Computed values

ordered Ge$_{0.5}$Si$_{4.5}$C (Pmm2) by r2SCAN => formation energy per atom 0.20 eV/atom
Ca$_{4}$Au$_{4}$Bi$_{3}$As (Imm2) by r2SCAN => lowest optical phonon frequency at Γ (imaginary shown as negative) -46.40 cm^-1
Ag2Rh3Zn (P4/mmm) by PET-OMat-S (machine-learned potential) => lowest optical phonon frequency at Γ (imaginary shown as negative) 67.66 cm^-1
CdAlSbSe (R3m), with the lattice vectors of CdAlSbS by r2SCAN (remark: doubtful) => mean electronic dielectric constant ε$_{∞}$ 8.004, mean long-wavelength refractive index 2.829
K2SeI4 (I4/mmm), +1.12% shear strain between [001] and [110] by WC => computed E$_{g}$ (direct) 1.457 eV
ordered Sn$_{0.25}$Ge$_{0.125}$Si$_{0.625}$ (P3m1), biaxial ε$_{∥}$ = +0.8%, (0001) plane by r2SCAN => computed electronic band gap 0.00 eV
Pd$_{2}$In$_{3}$ (P-3m1), +1.2% uniaxial strain parallel to [0001] by r2SCAN+SOC => D(E) averaged from about 0.2 eV below to about 0.2 eV above E$_{F}$ 0.276 states/eV per atom, tension-positive uniaxial stress 1.571 GPa
Hf$_{3}$PdAg$_{2}$ (P4/mmm) by PET-OMat-S (machine-learned potential) (remark: doubtful: it relaxed to a cell whose proportions differ from the given one's by over 8%) => elastic stiffness c44 44.71 GPa, Voigt-Reuss-Hill Poisson ratio ν$_{VRH}$ 0.410, aggregate compressional wave velocity V$_{P}$ 3.564 km s⁻¹, speed of sound (shear waves, polycrystal) 1.391 km s⁻¹, Debye temperature from elastic wave velocities 174.9 K
AlBiSe2 (C2/c) by HSE06 => D(E) averaged from about 0.4 eV below to about 0.4 eV above E$_{F}$ 0.113 states/eV per atom
SrGdZn2Ga2 (P-3m1) by PBEsol => bulk modulus B 55 GPa
YNb$_{2}$Ni$_{2}$ (I4/mmm) by MACE-MPA-0 (machine-learned potential) => volume 18.0 Å³/atom
Mg$_{2}$GeZnO$_{4}$ (Pmm2), with the lattice vectors of Mg$_{2}$SnZnO$_{4}$ by r2SCAN+rVV10 (remark: without LO-TO splitting) => top zone-centre optical mode 578 cm^-1